DFT results

[B3LYP-D4/C-PCM] the first intermediate in the aqueous cleavage of the Si-O bond of Si(OSiH3)3-OSiH3 (a cluster model of SiO2) by HF, 3 further explicit waters, etchant at 1 mol/L, associative path; at this point: adduct: Si-O bond distance (bond to the leaving group) = 1.762 Å, length of the new Si-F bond = 1.769 Å, ∠(new ligand–central atom–leaving group) = 178 °
[HSE06-D3//r2SCAN+rVV10] HCl adsorbed at a hydroxylated β-Ga₂O₃(010) surface with 5.8 singly coordinated and 5.8 bridging OH per nm², intact molecule, surface coverage 0.73 nm^-2 (remark: not checked against measurements; at best metastable, as a reacted form is lower in r2SCAN+rVV10): energy of adsorption, negative when adsorption is favorable = -0.53 eV
[ωB97M-V/C-PCM//B3LYP-D4] aqueous-phase Si-Si bond-breaking reaction of OH⁻ with SiH₂-SiH₂ in cyclic SiH₂(SiH₂)₅ (a model compound for amorphous Si), associative pathway, 3 additional explicit waters, etchant concentration 1 mol/L (remark: this method missed its lab check): Gibbs free energy change from the separated reactants to the product complex at 25 °C = -57.3 kJ/mol
[ωB97X-D3(BJ)] gaseous Ga(C5Me5)⁺, doublet, cation of: (pentamethylcyclopentadienyl)gallium (remark: a structure keeps a stray imaginary mode): net Hirshfeld charge on the Ga atom = 0.46 e, Hirshfeld charge on the pentamethylcyclopentadienyl ligand = 0.54 e, Hirshfeld spin population on the Ga atom = 0.08, Hirshfeld spin population on the pentamethylcyclopentadienyl ligand = 0.93
[PBEsol ΔSCF on r2SCAN geometries] Si-I, Te on a lattice site next to N on a lattice site, charge +1, atom: Si with 1 N at 1.83 Å and 3 Si at 2.35 to 2.44 Å, 1.8 Å from the defect (remark: such values missed their lab check; one k-point can split like atoms by about 0.3 eV; the frozen core may make Si's shifts 10 to 20% too large): binding-energy shift of the Si 2p photoemission peak from its position in the defect-free material = 1.08 eV
[PBEsol (partly with r2SCAN force constants) + T-matrix and Boltzmann transport] C (Fd3̄m), La on a lattice site, 1×10²⁰ cm⁻³ of defects in the -1 charge state, neglecting phonon-carrier scattering (remark: the same calculation in r2SCAN missed its lab check on dopants that give free carriers; from a small supercell, whose images affect the defect strongly): mode-averaged phonon scattering rate at 4 THz due solely to defect-induced mass disorder = 11 ns⁻¹, mode-averaged phonon scattering rate at 6 THz due solely to defect-induced mass disorder = 360 ns⁻¹, mode-averaged phonon scattering rate at 8 THz due solely to defect-induced mass disorder = 510 ns⁻¹, mode-averaged phonon scattering rate at 12 THz due solely to defect-induced mass disorder = 85 ns⁻¹, mode-averaged phonon scattering rate at 16 THz due solely to defect-induced mass disorder = 57 ns⁻¹, mode-averaged phonon scattering rate at 24 THz due solely to defect-induced mass disorder = 80 ns⁻¹
[ωB97M-V//ωB97X-D3(BJ)] gaseous RuBr2, name: ruthenium dibromide: Ru 4d weight in the hole orbital created by vertical ionization = 100 %, rms radius of the orbital vacated by ionization without geometry relaxation = 1.0 Å
[B2GP-PLYP-D3(BJ)//ωB97X-D3(BJ)] the gas-phase dissociative electron attachment e⁻ + CF3COOH → CF3CO + OH⁻, parent molecule: trifluoroacetic acid (remark: not checked against measurements): thermodynamic energy threshold E_thr at 0 K = 2.84 eV
[ωB97X-D3(BJ)] gaseous WClBr⁻, sextet, anion of: bromochlorotungsten (remark: a ground state's spin is unsure; the ion may have a lower form): d(W–Cl) = 2.416 Å, d(W–Br) = 2.557 Å, Br–W–Cl angle = 180 °
[r2SCAN + a Boltzmann size-effect model] MgIn₃ (Pm3̄m), (111) single crystal, transport along [101̄], fully diffuse surface scattering (p = 0) (remark: not checked against measurements; its bulk resistivity comes from a calculation that missed its lab check): electrical resistivity as a 5 nm thin film at 295 K = 16.1 micro-ohm cm, electrical resistivity as a 10 nm thin film at 295 K = 12.3 micro-ohm cm, electrical resistivity as a 20 nm thin film at 295 K = 10.2 micro-ohm cm
[r2SCAN+rVV10] Si-Co-Si trilayer termination of clean CoSi₂(111), etch step CH3Cl(g) → CH3 (on 1 Si) + Cl (on 1 Si) (CH3Cl breaking its C-Cl bond), cell area 1.10 nm² (remark: a structure isn't fully relaxed; its electronic state is in doubt): Cl-C separation at the saddle point (bond broken in the reaction) = 2.35 Å, lower bound on ν‡, the imaginary frequency at the saddle point = 444 cm-1
[optB88-vdW//rev-vdW-DF2] reaction MoI* + H* → Mo* + HI* on Si-terminated hexagonal MoSi2(10-11) (remark: the same calculation in rev-vdW-DF2 missed its lab check): activation barrier with respect to the separately adsorbed reactants = 2.44 eV
[BEEF-vdW on rev-vdW-DF2 geometries] bare Cu(100) surface, ordered monolayer of the phosphonic acid C10H6F17O3P (R-PO(OH)2 → RPO3* + H2, R = 1H,1H,2H,2H-perfluorodecyl), molecular coverage 3.16 nm⁻², 1 per periodic cell (remark: this kind of calculation missed its lab check; such changes were mostly too negative): work function shift relative to the uncoated surface = 1.87 eV
[transition-state theory on rev-vdW-DF2//r2SCAN+rVV10] a-Al₂O₃ slab with 7.2 surface OH per nm², MoO2Cl2 adsorbed on a full inhibitor layer of trichloro(propyl)silane (bound by Si(nPr)Cl3 + H* → SiC3H7Cl2* + HCl; 2.7 per nm²), less one molecule per cell,, supercell area of 1.11 nm² (remark: not checked against measurements; one patch of a glass that a learned potential made; the slab has a lower form; with estimated vibrations): Arrhenius E_des for intact molecular desorption at 400 °C = 0.92 eV, log10(k_des/s⁻¹) for molecular desorption at 250 °C = 9.4, log10(k_des/s⁻¹) for molecular desorption at 400 °C = 11.4, log10(k_des/s⁻¹) for molecular desorption at 550 °C = 12.7
[PBEsol ΔSCF on HSE06 geometries] pseudomorphic GaP on Si(001), Ga atom (bonded to 2 Si at 2.36 Å and 2 P at 2.41 Å; at the interface) in a stack (remark: atoms' shifts narrowly missed their lab check; one small model of the interface): Ga 2p core-level shift with respect to the mean binding energy in the GaP interior = -0.63 eV, initial-state contribution to the Ga 2p core-level shift relative to the mean line inside the GaP = -0.45 eV, screening contribution to the Ga 2p binding energy shift relative to the average in the GaP interior = -0.18 eV
[ωB97M-V//ωB97X-D3(BJ)] the gas-phase dissociative ionization e⁻ + SnF(NH2) → SnF + NH2⁺ + 2 e⁻ (remark: not checked against measurements): thermodynamic energy threshold E_thr at 0 K = 14.44 eV
[r²SCAN] interstitial O at the coincidence interface of Al-terminated θ-CuAl2(001) with Ti(0001), solute coverage 1 atom per 1.08 nm², 3:15 coincidence cell, 15° rotation, Ti strained 0.1% and -3.6% (remark: not checked against measurements; an idealized interface, with no sites tried inside the Ti; the partner has distorted; the host has moments that may be an artifact; the interface was relaxed in a higher electronic state; the fracture surfaces are metastable; the conductor would break within itself first): free-surface segregation energy from an interstitial site in bulk CuAl2 (negative if bound) (solute on the Ti fracture surface) = -2.33 eV
[rev-vdW-DF2] two-quintuple-layer α-In₂Se₃ slab (tetrahedral sides away from the van der Waals gap) during interlayer slip from AbBcA-BaCcB to AbBcA-CbAaC, P_⊥ = 2 GPa, sites bottom → top, anions uppercase (remark: not checked against measurements; a layer's own planes slip at some shifts, so it may keep its form only by symmetry): in-plane lattice parameter a constrained to the monolayer value = 4.057 Å, change in the electrostatic potential step (top vacuum minus bottom vacuum) = -100.3 mV, 2D switchable OOP polarization (half the absolute change in dipole moment per area) = 0.444 pC/m
[HSE06 on r2SCAN geometries] non-crystalline In–Ga–Zn oxide with [In]:[Ga]:[Zn] = 3:1:2, O atom (bonded to 3 In and 1 Zn; 3.34 Å from the defect) at an O vacancy holding one H (charge +1; as H on metal; the missing O was bonded to 3 In and 1 Ga; nearest metals In at 2.0 Å, In at 2.2 Å, In at 2.3 Å, Ga at 2.8 Å and Zn at 3.2 Å) (remark: such values missed their lab check; a learned potential made the glass): ¹⁷O quadrupolar coupling constant C_Q = 4.20 MHz
[LAK + Landauer transport] CsCl-type NiAl(110) / about 5 Å of melt-quenched TaN / CsCl-type NiAl(110) junction, 3 small samples computed, value for the lowest in energy, bottom layer written first and top layer last, close-packed atomic rows parallel (remark: the same calculation in r2SCAN missed its lab check on sharp joins of pure metals; a learned potential made the glass; the film has reacted with the leads): area-specific resistance = 2.92 fΩ m², mean electron reflectivity = 74.9 %, Landauer G/A = 0.2569 ×10¹⁵ S/m²
[r2SCAN+rVV10] wurtzite Al₀.₇₅Sc₀.₂₅N alloyed with Lu at 12.5% of the cation sites, 0 GPa, one Al₃₀Sc₁₂Lu₆N₄₈ quasirandom supercell, lowest of the unconstrained ferroelectric switching paths found, 48 formula units (remark: not checked against measurements): barrier height for polarization switching = 60.0 meV per formula unit
[r²SCAN] low-density non-crystalline InGaZnO₄ (mass density 4.75 g/cm³), In atom (bonded to 5 O; to 6 O without the defect; 2.61 Å from the defect) at an O vacancy holding one H (charge +1; as H on metal; the missing O was bonded to 2 In, 1 Ga and 1 Zn; nearest metals Zn at 2.1 Å, Ga at 2.2 Å, In at 2.6 Å, In at 2.7 Å and Ga at 3.3 Å) (remark: such values missed their lab check, which had only other elements; a learned potential made the glass; the sign means little, as η is near 1): ¹¹⁵In NMR quadrupolar coupling parameter C_Q = 219 MHz, quadrupolar asymmetry parameter η_Q = 0.97
[HSE06 on r2SCAN geometries] amorphous In-Ga mixed oxide with a molar In-to-Ga ratio of 1:1, O atom (neighbours In at 2.11 Å (which has 7 O), In at 2.13 Å (5 O), In at 2.17 Å (4 O), In at 2.27 Å (7 O); 2.96 Å from the defect) at an O vacancy (charge +1; the missing O was bonded to 3 In and 1 Ga; nearest metals In at 2.1 Å, In at 2.2 Å, In at 2.5 Å, Ga at 3.2 Å and Ga at 3.2 Å) (remark: not checked against measurements; a learned potential made the glass; this form is never the stable one in HSE06): isotropic hyperfine interaction constant of the ¹⁷O nucleus = -83.0 MHz, principal ¹⁷O HFCC (smallest in magnitude) = -71.0 MHz, ¹⁷O hyperfine principal value (intermediate in magnitude) = -72.0 MHz, largest-magnitude principal component of the oxygen-17 hyperfine interaction = -106 MHz
[GGA-PBEsol] polar orthorhombic (Pca21) Hf0.5Zr0.5O2 with Ga on 12.5% of the cation sites and Nb on 12.5% of the cation sites, stress-free, one quasi-random Hf12Zr12Ga4Nb4O64 cell (remark: not checked against measurements): lattice constant a = 5.264 Å, unit-cell dimension along the b axis = 4.978 Å, lattice constant c = 5.021 Å